[HSE06 with spin–orbit coupling] In0.25Ga0.75As/Al0.6875Ga0.3125As0.75Sb0.25 on GaAs(001): conduction-band offset (second layer minus the first layer) = 0.454 eV, valence-band offset (first layer minus the second layer) = 0.0234 eV, theoretical band gap Eg of the first layer = 0.950 eV, theoretical band gap Eg of the second layer = 1.43 eV